DFT results

The H–H complex (Hᵢ–Hᵢ) in sinoite (disilicon dinitride oxide) (lowest-energy configuration for each charge state) was studied in DD-r²SCAN (remark: the pair may not be bound; not checked against measurements), where its lowest principal value of the elastic dipole (positive if it expands the crystal) (charge +2, Fermi level at the valence band top) equals -6.1 eV, its middle principal value of the elastic dipole (positive if it expands the crystal) (charge +2, Fermi level at the valence band top) equals -5.6 eV and its highest principal value of the elastic dipole (positive if it expands the crystal) (charge +2, Fermi level at the valence band top) equals -3.9 eV.
A Zn atom (bonded to 4 O; 3.08 Å from the defect) at an O vacancy holding one H (charge -1; as H on metal; the missing O was bonded to 1 In, 1 Ga and 1 Zn; nearest metals Ga at 1.4 Å, In at 1.8 Å, Zn at 2.2 Å, In at 3.2 Å and Zn at 3.3 Å) in amorphous mixed oxide of indium, gallium and zinc in the atomic proportions 4:2:3 was studied in HSE06 on r²SCAN geometries (remark: such values missed their lab check; a learned potential made the glass; it may ionize in a larger cell; metals trap two of the electrons, and in HSE06 such forms are almost never as stable as charge +1; the sign means little, as η is near 1), where its quadrupole coupling C_Q of ⁶⁷Zn equals 29.4 MHz.
Within HSE06 on r²SCAN geometries, an H atom (of a hydroxyl; nearest O at 0.981 and 2.11 Å; its O has In at 2.19 Å (which has 6 O), In at 2.20 Å (6 O), Zn at 2.27 Å (4 O)) at interstitial H (charge +1; as a hydroxyl; nearest metals In at 2.6 Å, In at 2.6 Å, Zn at 2.8 Å, Ga at 3.0 Å and Ga at 3.0 Å) in amorphous InGaZnO₄ with a low mass density of 5.53 g cm⁻³ (remark: such values missed their lab check, which had only other elements; a learned potential made the glass) is found to have a quadrupole coupling C_Q of ²H of 0.252 MHz and a field-gradient asymmetry η of 0.05.
Within DFT (r2SCAN), C on O's site next to N on O's site in α-quartz SiO2 (space group P3221) (charge +1, C1 symmetry, local vibrational mode: the 2nd highest of 2, in a phonon gap) (remark: its lab check passed, but had no case like this; may lie within the host's longitudinal optical band) is found to have an isotope shift of the harmonic wavenumber (¹⁵N in place of ¹⁴N at the defect's N) of -7.3 cm-1 and an isotope shift of the harmonic wavenumber (³⁰Si in place of ²⁸Si at a Si 1.94 Å from the defect's C) of -1.5 cm-1.